According to collision-limit rate theory on ωB97M-V//ωB97X-D3(BJ), the gas-phase reaction of GaF₃ with (CH₃)₂NNH₂ to form Ga(CH₃N(CH₃)NH)F₂ by proton transfer and HF elimination (remark: this method missed its lab check on rates; no saddle was found, and the real rate may be far lower; the pair may be trapped as a complex) has a log10 of an upper bound on the reaction probability per collision (100 °C, high-pressure limit) of -4.4, a log10 of an upper bound on the reaction probability per collision (200 °C, high-pressure limit) of -3.8, a log10 of an upper bound on the reaction probability per collision (300 °C, high-pressure limit) of -3.3 and a log10 of an upper bound on the reaction probability per collision (400 °C, high-pressure limit) of -3.0.
According to collision-limit rate theory on ωB97M-V//ωB97X-D3(BJ), the gas-phase formation of Hf(CH₃)₄ and Al(CH₃)₂I from Hf(CH₃)₃I and Al(CH₃)₃ via ligand exchange (remark: not checked against measurements; no saddle was found, and the real rate may be far lower) has a log10 of an upper bound on the reaction probability per collision (100 °C, high-pressure limit) of -5.3, a log10 of an upper bound on the reaction probability per collision (200 °C, high-pressure limit) of -4.1, a log10 of an upper bound on the reaction probability per collision (300 °C, high-pressure limit) of -3.4 and a log10 of an upper bound on the reaction probability per collision (400 °C, high-pressure limit) of -2.8.
According to collision-limit rate theory on ωB97M-V//ωB97X-D3(BJ), the gas-phase proton-transfer reaction In(NH₂)F₂ + NH₃ → In(NH₂)₂F + HF (remark: this method missed its lab check on rates; no saddle was found, and the real rate may be far lower; the pair may be trapped as a complex) has a log10 of an upper bound on the reaction probability per collision (100 °C, high-pressure limit) of -6.2, a log10 of an upper bound on the reaction probability per collision (200 °C, high-pressure limit) of -4.9, a log10 of an upper bound on the reaction probability per collision (300 °C, high-pressure limit) of -4.0 and a log10 of an upper bound on the reaction probability per collision (400 °C, high-pressure limit) of -3.4.
At the collision-limit rate theory on ωB97M-V//ωB97X-D3(BJ) level, the reaction of gaseous BH(CH₃)₂ with BH₃ to give two molecules of BH₂CH₃ (remark: not checked against measurements; no saddle was found, and the real rate may be far lower; the pair may be trapped as a complex) shows a log10 of an upper bound on the reaction probability per collision (100 °C, high-pressure limit) of -0.1, a log10 of an upper bound on the reaction probability per collision (200 °C, high-pressure limit) of -0.1, a log10 of an upper bound on the reaction probability per collision (300 °C, high-pressure limit) of -0.1 and a log10 of an upper bound on the reaction probability per collision (400 °C, high-pressure limit) of -0.1.